First-principles data

FePt3Cu2 (Cmmm), (010) surface, 5.8 Å film; HSE06; vacuum work function: 4.99 eV
V₄Ru₄Ir₅ (I4/m), (100)-oriented surface, 9.7 Å film; r²SCAN; vacuum work function: 4.54 eV
TiCuB (Cmcm), (001)-oriented surface, 6.0 Å film; r²SCAN; vacuum work function: 4.13 eV
TaRh2Al (I4/mmm), (100) surface, 4.0 Å film; HSE06; vacuum work function: 4.58 eV